Simulation summary

MgZrN2 (I41/amd); r2SCAN; calculated band gap Eg 1.00 eV
aragonite calcium carbonate (Pnma); HSE06; magnetization M 0.00 μ_B/atom
Ba3Sc2O6 (I4/mmm); HSE06; calculated band gap Eg 3.41 eV
YSc3O6 (P21/m); r2SCAN; ε_STH − ε_VBM 1.44 eV; STH binding energy 0.321 eV
Ce2Ni2In (P4/mbm); r2SCAN; formation energy from the elements -0.45 eV per atom
Y6Bi17CrO36(010) slab (P1); r2SCAN; surface energy γ 0.48 J/m2
mazorite (barium phosphate), (0001) face; r2SCAN; ionization potential (semilocal DFT) 4.47 eV; electron affinity at the semilocal level -1.47 eV
CuGaOS (P21/c), interstitial Cl; the study of a defect (r2SCAN, against HSE06's band edges); defect formation energy at mid-gap under the most favorable growth conditions 1.11 eV; interstitial E_f at EF = Eg/2 (elemental chemical potential) -0.18 eV